DFT results

crystal; space group; system; functional; result
Rb2AuCuSe2; C2/m; -2% uniaxial strain along [001]; r²SCAN; "lowest optical phonon frequency at Γ (imaginary shown as negative) 26.87 1/cm; one-third of the trace of the high-frequency dielectric tensor 4.522; long-wavelength refractive index n_∞ averaged over polarisation directions 2.127"
In₄AlSbP₄; Imm2; -; HSE03; calculated VBM–CBM gap 1.06 eV
Mg-Zr-Rh compound MgZr₂Rh; P4mm; pressurized to 4.5 GPa; MS0; "density of states within about 0.2 eV of the Fermi energy 0.469 states/eV per atom; average band velocity magnitude at E_F 4.109 10⁵ m/s"
PtGeTe; P213; -; GGA-PBEsol; volume per atom 20.4 Å3/atom